[DFT-r2SCAN] melt-quenched amorphous InGaZnO₄ (quench rate 3 K/ps), O atom (bonded to 2 Ga and 1 Zn; 3.16 Å from the defect) at interstitial H (charge +1; as a hydroxyl; nearest metals Ga at 2.3 Å, Ga at 2.6 Å, In at 2.8 Å, In at 3.1 Å and In at 3.1 Å) (remark: such values missed their lab check; a learned potential made the glass): oxygen-17 quadrupolar coupling C_Q = 4.37 MHz, quadrupole asymmetry parameter η = 0.35